DFT results

At the r2SCAN level, Sc-substituted polar orthorhombic HfO₂ with Sc on 12.5% of cation sites and 3.12% of the O sites vacant to compensate it ((111) film at +2% biaxial strain, one quasi-random Hf28Sc4O62 cell) (remark: not checked against measurements) shows an εr^S (static, mean) of 24.3, an out-of-plane static dielectric constant at fixed strain of 22.7, a mean high-frequency relative permittivity of 4.62, an εa at fixed strain (static, long axis) of 21.0, a κ along b (static, fixed strain) of 24.6 and an εc at fixed strain (static, polar axis) of 27.4.
At the HSE06 level, Lu-doped m-HfO₂ (P21/c), 18.8 cat% Lu, with 4.69% compensating O vacancies (stress-free, one quasi-random Hf26Lu6O61 cell) shows an εr^S (static, mean) of 16.0, a smallest principal value of εr^S (static) of 14.3, a middle principal static relative permittivity at fixed strain of 16.5 and a highest principal static relative permittivity at constant strain of 17.3.